* CsSb(SO4)2 [P-3], (10-10) surface: r²SCAN+rVV10 ionization energy 7.34 eV